First-principles data

DFT-PBEsol run on rhombohedral Zn5S2SeTe2 (R3m, no. 160) finished: harmonic mean of the directional hole effective masses = 0.225 m_0
DFT-r2SCAN run on trigonal ZnHg2Mg3Te6 (P3m1, no. 156) finished: harmonic mean of the directional hole effective masses = 0.192 m_0